First-principles data

HSE predicts that CrVO4-type VPO4 (temperature: 600) has a τ_4ph⁻¹/τ_tot⁻¹ for heat-carrying phonons at T = 600 K (HSE06, Boltzmann equation) of 7.2 % and a thermal-conductivity-weighted median phonon mean free path at 600 K from HSE06 BTE calculations of 19.0 nm.